Simulation summary

* bixbyite indium oxide [Ia-3], N dopant on an O site neighboring a Ti dopant on an In site, charge state +2, at the In site coordinated by 6 O at 2.13–2.23 Å: DFT (r2SCAN) (remark: such values missed their lab check, which had only other elements) initial-state ΔBE(In 3d) w.r.t. perfect crystal (one atom at r = 3.1 Å from defect center, 3rd highest value of 3 site types at this r) 0.55 eV, initial-state In 3d core-level binding energy shift relative to the pristine crystal for an atom 3.1 Å from the defect center (2nd highest value among 3 inequivalent site types at that distance) 0.66 eV, initial-state In 3d core-level binding-energy shift relative to the perfect crystal (single atom 3.1 Å from the defect center, highest value among 3 inequivalent sites at that distance) 0.92 eV, initial-state In 3d core-level binding-energy shift relative to the perfect crystal (single atom 3.7 Å from the defect center, lower value of the 2 inequivalent sites at that distance) 0.73 eV, initial-state In 3d core-level binding energy shift relative to the pristine crystal for an atom 3.7 Å from the defect center (higher value of 2 inequivalent site types at that distance) 0.80 eV, In 3d XPS binding energy shift from the pristine host (initial-state approximation, one atom 3.9 Å away from the defect center) 0.88 eV